First-principles data

Al2NP (space group P3m1, No. 156) (pressurized to 20 GPa) was studied in r²SCAN, where its lowest optical phonon at the zone centre (negative if imaginary) equals 49.35 cm⁻¹. Within PBE, Ba2AlNbO6 (space group Fm-3m, No. 225) is found to have a static dielectric constant of 32.9. Within PBE, TiNiAs (space group Pnma) is found to have a magnetic moment of 0.00 μB/atom. Within PBE0@PBE, ordered Sn0.5Ge0.5Se0.25S0.5Te0.25 (space group Pm, No. 6) is found to have a calculated band gap of 1.30 eV. Within PBEsol, wurtzite InAs is found to have a lowest optical phonon at the zone centre (negative if imaginary) of 37.87 cm⁻¹. VW2Si6 (space group C2/m) was studied in r²SCAN, where its mean distance from the V site to its 10 nearest neighbours equals 2.565 Å. ordered Rb0.5K0.5Cl (space group P4/mmm, No. 123) (uniaxial strain ε = -0.8% along [001]) was studied in PET-OMAD-S (machine-learned potential), where its energy relative to the unstrained cell equals 0.252 meV/atom and its uniaxial stress, positive in tension equals -0.364 GPa. Within HSE06@PBE, ordered Cd0.5Zn0.5Se0.5Te0.5 (space group P3m1, No. 156) is found to have a calculated smallest direct gap of 1.559 eV. Within r2SCAN0, ZrGe3O8 (space group P2/c, No. 13) (P2/c ordered phase, 50% dissimilar pairs) (remark: doubtful: it includes the strain energy of another functional's geometry) is found to have an energy relative to the C222 order of 4.199 meV/atom. InAlO3 (space group Cm, No. 8) was studied in PBE+D3(BJ) (remark: doubtful: it includes the strain energy of another functional's geometry), where its formation energy equals -2.18 eV/atom. 2H-SiC (space group P63mc) (+1.5% biaxial strain in the (10-10) plane) was studied in HSE06@PBE, where its calculated band gap equals 3.09 eV. In the lab, unstrained SiC (2H, P63mc) shows a band gap of 3.2 eV. WSiC2 (space group P63mc, No. 186) (pressurized to 5 GPa) was studied in r²SCAN, where its density of states within about 0.2 eV of the Fermi level equals 0.425 states/eV per atom. ordered Ge0.5Sn0.5O2 (space group Cmmm, No. 65) was studied in PBEsol, where its lowest optical phonon at the zone centre (negative if imaginary) equals 116.4 cm⁻¹. Within PBE, Hf2ZrSnO8 (space group Pmm2, No. 25) is found to have an electron effective mass of 0.45 m_e. HfMoN2 (space group P-6m2, No. 187) was studied in PBEsol (remark: without LO-TO splitting), where its highest zone-center phonon equals 611 cm-1. Hf2RhGa (space group Pmmm, No. 47) was studied in PBEsol, where its density of states within about 0.2 eV of the Fermi level equals 0.838 states/eV per atom and its mean Fermi velocity equals 3.891 10⁵ m/s.